First-principles data

SevenNet-0 (machine-learned potential) gives the (100) surface plane of Sc₂BiSbO₈ (space group Cmmm, orthorhombic) (10.0 Å film) a surface energy γ of 1.2 J m⁻².

DFT (r2SCAN) gives the (001) surface plane of CaNiIn₂ (space group Cmcm, orthorhombic) (15.0 Å film) a surface energy γ of 1.2 J m⁻².

DFT (PBEsol) gives the (001) surface plane of ZrGe₃ (space group Cmcm, orthorhombic) (7.6 Å film) a surface energy γ of 1.1 J m⁻².

PET-OMat-S (machine-learned potential) predicts that the (110) surface plane of LaPdGa₄ (space group Cmcm, orthorhombic) (8.3 Å film) has a surface energy γ of 0.8 J m⁻².

hybrid DFT (HSE06) predicts that the (100) surface of In5PAs4 (space group I4/mmm) (7.9 Å film) (remark: doubtful: it includes the strain energy of another functional's geometry) has a surface energy γ of 0.5 J m⁻².

PET-OMAD-S (machine-learned potential) predicts that the (11-20) surface plane of CaAuAs (space group P6₃mc, hexagonal) (11.0 Å film) (remark: doubtful) has a surface energy γ of 0.7 J m⁻².

DFT (r2SCAN) gives the (100) surface plane of AuSn (space group Pnma, orthorhombic) (8.7 Å film) a surface energy γ of 0.7 J m⁻².

hybrid DFT (HSE06) gives the (001) surface of Ag3TeS3 (space group P21/m) (8.1 Å film) (remark: doubtful: it includes the strain energy of another functional's geometry) a surface energy γ of 0.2 J m⁻².

HSEsol gives the (100) surface of RhNi (space group I41/amd) (7.2 Å film) (remark: doubtful: it includes the strain energy of another functional's geometry) a surface energy γ of 2.8 J m⁻².

r²SCAN-L predicts that the (0001) surface plane of Ga₃Bi (space group P6₃/mmc, hexagonal) (4.6 Å film) (remark: doubtful: it includes the strain energy of another functional's geometry) has a surface energy γ of 0.3 J m⁻².

r²SCAN+SOC gives the (100) surface plane of Cu₃Ge (space group I4/mmm, tetragonal) (3.7 Å film) (remark: doubtful: it includes the strain energy of another functional's geometry) a surface energy γ of 1.3 J m⁻².

r²SCAN+rVV10 gives the (110) surface plane of K₃CrH₆ (space group Fm-3m, cubic) (8.9 Å film) (remark: doubtful: it includes the strain energy of another functional's geometry) a surface energy γ of 0.5 J m⁻².

DFT (r2SCAN) predicts that the (100) surface plane of Ga₂BN₂P (space group Imm2, orthorhombic) (8.0 Å film) has a surface energy γ of 1.3 J m⁻².

DFT (LDA) predicts that the (100) surface of CuZn2Al (space group Pmmn) (4.3 Å film) (remark: doubtful: it includes the strain energy of another functional's geometry) has a surface energy γ of 1.4 J m⁻².

MACE-MPA-0 (machine-learned potential) predicts that the (110) surface plane of Co₃CuAl₄ (space group P4/mmm, tetragonal) (4.0 Å film) has a surface energy γ of 1.9 J m⁻².

DFT (PBEsol) predicts that the (0001) surface plane of Fe₂Co₂Ge (space group R-3m, rhombohedral) (12.4 Å film) has a surface energy γ of 2.6 J m⁻².

PET-OMat-S (machine-learned potential) gives the (10-10) surface plane of BaPd₂Ga (space group P6₃/mmc, hexagonal) (11.4 Å film) a surface energy γ of 0.9 J m⁻².

DFT (r2SCAN) predicts that the (11-20) surface plane of Sn₂Si₇C (space group R3m, rhombohedral) (5.8 Å film) has a surface energy γ of 1.2 J m⁻².

PET-OMat-S (machine-learned potential) gives the (010) surface of Hf2CoSi2 (space group C2/m) (7.7 Å film) a surface energy γ of 2.3 J m⁻².

PET-OMat-S (machine-learned potential) gives the (10-11) surface plane of Sc₂Te₃ (space group R-3c, rhombohedral) (8.9 Å film) a surface energy γ of 0.6 J m⁻².

PET-OMat-S (machine-learned potential) predicts that the (010) surface of PbSnSTe (space group Cm) (10.7 Å film) has a surface energy γ of 0.3 J m⁻².

DFT (PBEsol) gives the (110) surface plane of Y₅PtTe₄ (space group I4/mmm, tetragonal) (11.9 Å film) a surface energy γ of 0.5 J m⁻².

DFT (PBEsol) gives the (101) surface plane of Sc₅RhAg₄ (space group P4/mmm, tetragonal) (9.7 Å film) a surface energy γ of 1.5 J m⁻².

PET-OMat-S (machine-learned potential) predicts that the (0001) surface plane of U₂N₃ (space group P-3m1, trigonal) (5.7 Å film) has a surface energy γ of 1.1 J m⁻².